Computed values

formula, symmetry, method, remark, result
Pr2SnS5, Pbam, r2SCAN, -, single-crystal elastic constant C11 113 GPa; single-crystal elastic constant C12 37.8 GPa; single-crystal elastic constant C13 60.5 GPa; single-crystal elastic constant C22 95.5 GPa; single-crystal elastic constant C23 72.6 GPa; single-crystal elastic constant C33 153 GPa
Sn3Se2S, P-3m1, r2SCAN+rVV10, -, single-crystal elastic constant C11 99.2 GPa; single-crystal elastic constant C12 28.8 GPa; single-crystal elastic constant C13 44.0 GPa; single-crystal elastic constant C33 83.1 GPa; single-crystal elastic constant C44 51.5 GPa; single-crystal elastic constant C14 22.3 GPa
Zn5Pd6Hf, Cmmm, r2SCAN, -, single-crystal elastic constant C44 84.4 GPa; single-crystal elastic constant C55 69.8 GPa; single-crystal elastic constant C66 80.9 GPa
In3Zr12Sc, P4/mmm, r2SCAN, -, single-crystal elastic constant C11 134 GPa; single-crystal elastic constant C12 76.1 GPa; single-crystal elastic constant C13 72.6 GPa; single-crystal elastic constant C33 138 GPa; single-crystal elastic constant C44 65.2 GPa; single-crystal elastic constant C66 65.6 GPa
Zn2Rh4HfMg, P4/mmm, r2SCAN, -, single-crystal elastic constant C11 292 GPa; single-crystal elastic constant C12 103 GPa; single-crystal elastic constant C13 138 GPa; single-crystal elastic constant C33 253 GPa; single-crystal elastic constant C44 95.0 GPa; single-crystal elastic constant C66 61.9 GPa
Ni6Sc2P5, I4/mmm, r2SCAN, -, single-crystal elastic constant C11 289 GPa; single-crystal elastic constant C12 83.9 GPa; single-crystal elastic constant C13 137 GPa; single-crystal elastic constant C33 297 GPa; single-crystal elastic constant C44 87.7 GPa; single-crystal elastic constant C66 51.0 GPa
Ni4CaGe6, I-42m, r2SCAN, -, single-crystal elastic constant C11 179 GPa; single-crystal elastic constant C12 79.2 GPa; single-crystal elastic constant C13 74.5 GPa; single-crystal elastic constant C33 201 GPa; single-crystal elastic constant C44 49.9 GPa; single-crystal elastic constant C66 25.6 GPa
Ga3NiLa3, C2/m, r2SCAN, elastically unstable, single-crystal elastic constant C11 62.3 GPa; single-crystal elastic constant C12 37.6 GPa; single-crystal elastic constant C13 45.4 GPa; single-crystal elastic constant C22 83.3 GPa; single-crystal elastic constant C23 50.4 GPa; single-crystal elastic constant C33 74.9 GPa
La2Pt8Ge, Amm2, r2SCAN, -, single-crystal elastic constant C44 50.6 GPa; single-crystal elastic constant C55 71.2 GPa; single-crystal elastic constant C66 50.6 GPa
VNiO4, Imma, r2SCAN+U, -, single-crystal elastic constant C44 36.7 GPa; single-crystal elastic constant C55 70.5 GPa; single-crystal elastic constant C66 125 GPa
RhFe2O6, P42/mnm, r2SCAN+U, -, single-crystal elastic constant C11 247 GPa; single-crystal elastic constant C12 177 GPa; single-crystal elastic constant C13 152 GPa; single-crystal elastic constant C33 386 GPa; single-crystal elastic constant C44 96.3 GPa; single-crystal elastic constant C66 176 GPa
NiW3P6O24, P1, r2SCAN+U, -, single-crystal elastic constant C24 -4.4 GPa; single-crystal elastic constant C25 -12.2 GPa; single-crystal elastic constant C26 -4.3 GPa; single-crystal elastic constant C34 4.9 GPa; single-crystal elastic constant C35 -2.7 GPa; single-crystal elastic constant C36 -0.7 GPa